Calculated properties

The (100) face of orthorhombic ordered GaP0.5As0.5 (space group Pmn2_1) (5.9-Å-thick slab) was studied in DFT (PBEsol), where its mean nearest-neighbour (NN) spacing equals 2.366 angstrom, its vertical distance between the film's topmost and bottommost nuclei equals 4.507 angstrom and its shortest nearest-neighbor distance equals 2.325 angstrom.
O_N (next to 6 Nb) in hexagonal ordered Ta0.25Nb0.75N (space group P-6m2) (O doping level: 25%) was studied in WC, where its DOS within ~0.4 eV of EF equals 0.372 states/eV per atom.
Within DFT (LDA), Li_i^{0} in AlN (48-atom cell, μi = μi(pure element)) (remark: doubtful: it includes the strain energy of another functional's geometry) is found to have a formation energy of 3.48 eV.
V_Te^{0} (site 2 of 4) in orthorhombic ordered W0.25Mo0.75Te2 (space group Imm2) (24-atom cell, μi = μi(pure element)) was studied in rVV10, where its formation energy equals 2.72 eV.
The (001) face of rutile HfO2 (space group P4_2/mnm) (4.8-Å-thick slab) was studied in DFT (PBEsol), where its valence band maximum below the vacuum level equals 4.70 eV.
The (11-20) surface of LiCuClBr (space group P3m1) (9.7 Å film) was studied in WC, where its theoretical smallest direct gap equals 1.901 eV.
Within MACE-MPA-0 (machine-learned potential), the (10-10) surface of SiC (space group P63/mmc) (9.9 Å film) is found to have a surface energy per unit area of 1.65 J/m². In the lab, SiC (phase not stated) shows a mean surface energy of 2.8 J/m² (ceramic).
monoclinic InGaSSe (space group Cm) was studied in PBE+D3(BJ), where its cell parameter a equals 11.06 angstrom, its unit-cell edge length b equals 3.881 angstrom and its unit-cell parameter c equals 4.603 angstrom.
Within DFT (PBE), trigonal GeSiCSn (space group P3m1) is found to have a DOS within ~0.2 eV of EF of 0.048 states/eV per atom.
Within MACE-MPA-0 (machine-learned potential), the (001) face of cubic PdSi (space group P2_13) (9.7-Å-thick slab) is found to have a surface energy per unit area of 0.74 J/m².
Within MACE-MPA-0 (machine-learned potential), V_W^{0} in hexagonal WN (space group P-6m2) (W-rich case, periodic cell with 36 atoms) is found to have a formation energy of -0.42 eV.
Within DFT (PBE), the (010) face of monoclinic ordered PdGe0.5Si0.5 (space group P2_1/m) (5.2-Å-thick slab) (remark: doubtful) is found to have a DOS within ~0.2 eV of EF of 0.409 states/eV per atom.
InGa5Al2P6Sb2 (space group Pm) was studied in DFT (PBEsol), where its density ρ equals 4.316 g/cm3, its mean nearest-neighbour (NN) spacing equals 2.408 angstrom, its cell parameter a equals 6.906 angstrom, its unit-cell edge length b equals 4.001 angstrom, its unit-cell parameter c equals 13.38 angstrom and its angle between the a and c axes of the conventional cell equals 99.95 °.
The (100) surface of Ir3Rh (space group I4/mmm) (3.8 Å film) was studied in DFT (PBE), where its theoretical bandgap equals 0.00 eV.
The (100) surface of Ni3Fe (space group I4/mmm) (7.1 Å film) was studied in DFT (PBE), where its net spin moment equals 1.23 μB/atom.
Within PBE0@PBE, the (100) face of orthorhombic Ga2AlNP2 (space group Imm2) (5.5-Å-thick slab) is found to have a valence band maximum below the vacuum level of 5.94 eV.
Within MACE-MPA-0 (machine-learned potential), triclinic ordered Hf0.75Zr0.25O2 (space group P1) is found to have a volume of 11.4 Å³ per atom.
The (010) face of monoclinic In2GaAlAs3P (space group Cm) (4.1-Å-thick slab) was studied in PBE0@PBE, where its theoretical smallest direct gap equals 3.230 eV.
orthorhombic V3GeN (space group Cmcm) was studied in DFT (r2SCAN), where its DOS within ~0.2 eV of EF equals 0.701 states/eV per atom.
A neutral F interstitial in rock-salt ScN (space group Fm-3m) (32-atom cell, N-rich) was studied in DFT (PBE), where its formation energy equals 1.14 eV.
V_Sb^{0} in rhombohedral Sb2Se3 (Se-rich case, periodic cell with 35 atoms) was studied in r²SCAN+rVV10 (remark: doubtful: it includes the strain energy of another functional's geometry), where its formation energy equals 0.77 eV.
Within DFT (r2SCAN), cubic Cs4SnTe4 (space group P-43m) is found to have a theoretical bandgap of 1.62 eV.
A sheet of WSSe (space group Cm) (1 layer) was studied in HSE06@PBE, where its valence band maximum below the vacuum level equals 5.52 eV.
C substituting for N in HfZrN2 (space group P-6m2) (25% C) was studied in DFT (r2SCAN), where its cell parameter a equals 3.184 angstrom, its unit-cell parameter c equals 5.487 angstrom, its average distance from the dopant site to its 6 nearest neighbors equals 2.277 angstrom and its relative variation of the volume per atom equals 2.132 %.
Within DFT (LDA), Ag10SbPS8 (space group Cm) (remark: doubtful: it includes the strain energy of another functional's geometry) is found to have a ΔH_mix relative to Ag5SbS4 (Cmc21) and Ag5PS4 (Cmc21) of 2.582 meV atom⁻¹.
Within DFT (PBEsol), a film, in (110) orientation, of Cd2As2O7 (approximately 11 Å thick, with Se on the outermost O sites) is found to have a mean nearest-neighbour (NN) spacing of 1.847 angstrom, a thickness between the outermost atoms of 11.58 angstrom and a substituent–host nearest-neighbor distance in the film of 2.300 angstrom.
Within PET-OMat-S (machine-learned potential), orthorhombic W3MoGe2Si6 (space group Imm2) is found to have a Voigt–Reuss–Hill shear modulus of 147.9 GPa, a modulus of elasticity (Hill average) of 356.1 GPa and a Voigt-Reuss-Hill Poisson ratio ν_VRH of 0.203.
Within DFT (PBE), rhombohedral BiSb3Sn4O14 (space group R-3m) is found to have a density ρ of 6.958 g/cm3, a mean nearest-neighbour (NN) spacing of 2.147 angstrom, a cell parameter a of 7.545 angstrom, a unit-cell parameter c of 18.49 angstrom, an average bond length from Bi to its 8 closest atoms of 2.538 angstrom and an average bond length from Sb to its 8 closest atoms of 2.513 angstrom.
V_W^{0} in orthorhombic ordered W0.5Mo0.5 (space group Cmme) (W-rich limit, 36-atom supercell under -1.6% (001) biaxial strain ({110} of the parent cubic lattice)) was studied in MACE-MPA-0 (machine-learned potential), where its formation energy equals 2.87 eV.
TiSSe (space group P-3m1) was studied in GFN1-xTB (tight binding) (remark: doubtful: it relaxed to a cell whose proportions differ from the given one's by over 8%), where its DOS within ~0.4 eV of EF equals 0.779 states/eV per atom.
The (110) surface of chalcopyrite AgGaS2 (space group I-42d) (5.9 Å film) was studied in HSE06@PBE, where its valence band maximum below the vacuum level equals 6.78 eV.
Within DFT (PBEsol), the (110) surface of stishovite (SiO2) (space group P42/mnm) (5.9 Å film) is found to have a valence band maximum below the vacuum level of 8.15 eV. When SiO2 (amorphous) is measured, the ionisation energy is 9.4 eV.